Computed values

* amorphous Ga2O3, Ga atom (bonded to 5 O; 3.86 Å from the defect) at interstitial H (charge -1; as H on metal; nearest metals Ga at 1.5 Å, Ga at 3.0 Å, Ga at 3.1 Å, Ga at 3.1 Å and Ga at 3.2 Å): r²SCAN (remark: such values missed their lab check; a learned potential made the glass; usually not the lowest form at this charge) quadrupole interaction constant C_Q of the ⁷¹Ga nucleus 14.7 MHz, electric field gradient asymmetry parameter 0.83
* perovskite BaTiO3 supercell of 8 formula units with 1 Ti replaced by Y and another 1 by Ta, single-domain Cm phase, lowest-energy configuration sampled, clamped at its stress-free lattice, 0 K, pseudocubic axes ordered a ≤ b ≤ c: LDA (remark: the same calculation in r2SCAN+rVV10 missed its lab check; the cell is polar, so this may be a frozen ferroelectric's response) avg. static dielectric constant κ 65.4, static εr (E ∥ a) 84.3, static relative permittivity along the b axis 84.3, static relative permittivity along the c axis 27.8
* gas-phase dissociative electron attachment e⁻ + Mo(acac) → Mo + acac⁻, acac: acetylacetonato: ωB97M-V//ωB97X-D3(BJ) (remark: not checked against measurements; a ground state's spin is unsure) thermochemical threshold at 0 K 0.42 eV
* bixbyite In2O3, beryllium substituting for indium (Be_In), substitutional on Wyckoff letter d (multiplicity 24), surrounded by 6 oxygen atoms averaging 2.19 Å away: HSE06 (remark: not checked against measurements) maximum stable charge state 3 e, lowest charge state that is stable -1 e